Simulation summary

r2SCAN meta-GGA predicts that Li3ZnNb4O12 (P1, no. 1) has a DOS at E_F of 0.27 per eV per atom. r2SCAN meta-GGA predicts that NbMnSb (F-43m, no. 216) has a Nb local moment of -0.84 Bohr magnetons and a Mn local moment of 2.16 Bohr magnetons.